[transition-state theory on optB88-vdW//r2SCAN+rVV10] amorphous SiO2 with 4.1 OH/nm², tetrakis(dimethylamido)hafnium adsorbed on a full inhibitor layer of 2,2,6,6-tetramethyl-3,5-heptanedione (enol) (bound by Hthd + OH* → C11H19O2* + H2O; 1.4 per nm²), 1.45 nm² cell, gas at 10 Pa (remark: not checked against measurements; one patch of a glass that a learned potential made; the reference layer relaxed to a lower form; the slab has a lower form; with estimated vibrations): log10(θ) at adsorption-desorption equilibrium for the intact molecule, 250 °C, reactions ignored = -4.9